DFT results

We ran r2SCAN+rVV10 on the etch step *ZrF5 + *O + HF(g) + HF(g) → *ZrF5-F + *O-H + HF(g) (HF splitting its H-F bond over ZrF5 and O, with a second HF as the proton's relay) on fluorinated monoclinic ZrO2(-111), with 18.0 F per nm² (periodic slab with a lateral area of 1.33 nm²) (remark: other bonds change too; the saddle covers only a later part of the step; the surface is metastable, as it has a lower form) and found that its Zr-F distance at the transition state (a bond that the reaction forms) is 1.93 Å, its F-H distance at the transition state (a bond that the reaction forms) is 0.93 Å, its O-H distance at the transition state (a bond that the reaction forms) is 1.23 Å, its F-H distance at the transition state (a bond that the reaction breaks, shorter of two) is 1.68 Å, its F-H distance at the transition state (a bond that the reaction breaks, longer of two) is 2.32 Å and its lower bound on the transition state's imaginary frequency is 970 cm-1.
When the reaction [C4H9O3P]H* + Hf(MeCp)2Me(OMe) → [C4H9O3P]Hf(MeCp)2(OMe)* + CH4 (Hf(MeCp)2Me(OMe) = methoxo(methyl)bis(methylcyclopentadienyl)hafnium) at a full inhibitor layer of butylphosphonic acid (bound by BuPO3H2 + OH* → PC4H10O3* + H2O; 3.3 per nm²), less one molecule per cell, on OH-terminated amorphous HfO<sub>2</sub> (6.7 OH nm⁻²) (lateral cell area: 1.19 nm²) is calculated with HSE06-D3(BJ)//r2SCAN+rVV10 (remark: not checked against measurements; an unconfirmed saddle; one patch of a glass that a learned potential made), the transition-state energy (relative to the separated reactants) is -0.08 eV and the activation barrier (from the adsorbed state) is 1.20 eV.